DFT results

- amorphous HfO₂ surface model (OH coverage = 6.7 nm⁻²), band of the antisymmetric C-H stretch of CH3 bonded to Si (6 modes per cell) at the reacting site after the step O-H* + SiMe3(NMe2) → O-SiMe3* + HNMe2, 1.2 nm² surface cell: DFT-PBEsol (remark: not checked against measurements; one small patch, and a learned potential made the glass; the product may have lower forms) integrated IR absorption intensity per cell, polarised along the surface normal 23 km/mol
- amorphous Ga-Zn oxide (Ga:Zn = 5:1), O atom (bonded to 3 Ga; 3.12 Å from the defect) at an O vacancy (charge 0; the missing O was bonded to 3 Ga and 1 Zn; nearest metals Ga at 1.6 Å, Ga at 1.8 Å, Ga at 2.1 Å, Zn at 2.7 Å and Ga at 3.5 Å): HSE06 on r²SCAN geometries (remark: such values missed their lab check; a learned potential made the glass) electric quadrupole coupling constant C_Q of the O-17 nucleus 5.59 MHz